First-principles data

When Ag₂RhMg₃ in P4/mmm is calculated with r²SCAN, the ε″ (interband, 3 eV) is 7.9 and the ε″ (interband, 5 eV) is 3.1.
We ran r²SCAN on D019 Ir₃Mo and found that its ε″ (interband, 3 eV) is 39 and its ε″ (interband, 5 eV) is 12.
We ran r²SCAN on La3InB in Pm-3m and found that its ε″ (interband, 3 eV) is 9.5 and its ε″ (interband, 5 eV) is 4.6.
We ran r²SCAN on In₃Hf₂ in P4/m and found that its ε″ (interband, 3 eV) is 19 and its ε″ (interband, 5 eV) is 10.
We ran r²SCAN on ZnGa3Al3 in P63/m and found that its ε″ (interband, 3 eV) is 2.2 and its ε″ (interband, 5 eV) is 0.72.
We ran r²SCAN on Zn₃NiBa in Pm-3m and found that its ε″ (interband, 0.5 eV) is 15, its ε″ (interband, 0.75 eV) is 34, its ε″ (interband, 1 eV) is 7.5, its ε″ (interband, 1.25 eV) is 4.3, its ε″ (interband, 1.5 eV) is 9.3 and its ε″ (interband, 2 eV) is 19.
When Cu₂YLaAs₄ in P4mm is calculated with r²SCAN, the ε″ (interband, 0.5 eV) is 32, the ε″ (interband, 0.75 eV) is 16, the ε″ (interband, 1 eV) is 11, the ε″ (interband, 1.25 eV) is 11, the ε″ (interband, 1.5 eV) is 9.4 and the ε″ (interband, 2 eV) is 11.
When Sr3Zn2Sb4 in C2/m is calculated with r2SCAN+rVV10, the ε″ (interband, 0.5 eV) is 2.1, the ε″ (interband, 0.75 eV) is 1.6, the ε″ (interband, 1 eV) is 2.1, the ε″ (interband, 1.25 eV) is 2.5, the ε″ (interband, 1.5 eV) is 2.7 and the ε″ (interband, 2 eV) is 5.7.
We ran r²SCAN on Al₂Hf₅C₃ in R-3m and found that its ε″ (interband, 3 eV) is 14 and its ε″ (interband, 5 eV) is 8.4.
When AlCa₂ in I4/mmm is calculated with r²SCAN, the ε″ (interband, 3 eV) is 6.2 and the ε″ (interband, 5 eV) is 2.4.
We ran r²SCAN on CuPaGe in P-6m2 and found that its ε″ (interband, 0.5 eV) is 73, its ε″ (interband, 0.75 eV) is 31, its ε″ (interband, 1 eV) is 25, its ε″ (interband, 1.25 eV) is 24, its ε″ (interband, 1.5 eV) is 24 and its ε″ (interband, 2 eV) is 25.
When Sn₄IrCo in P4/mmm is calculated with r²SCAN, the ε″ (interband, 3 eV) is 12 and the ε″ (interband, 5 eV) is 14.